Computed values

When a lone Ti adatom at a step of Ag(100) whose edge runs along a close-packed row is calculated with PBEsol (remark: the same calculation in r2SCAN+rVV10 missed its lab check on barriers; the adatom is metastable, as it's lower once it enters or rearranges the surface), the E_a for hopping on the upper terrace is 0.669 eV, the activation energy for adatom hopping along the foot of the step is 0.398 eV, the barrier for adatom descent by rolling over the step edge, from the upper-edge site is 1.085 eV, the Ehrlich–Schwoebel barrier for hopping (step-descent saddle energy minus terrace saddle energy) is 0.531 eV, the activation energy for step descent via the exchange mechanism, starting at the upper edge is 0.290 eV and the step-edge (Ehrlich–Schwoebel) barrier for interlayer exchange, descent saddle minus terrace saddle is -0.264 eV.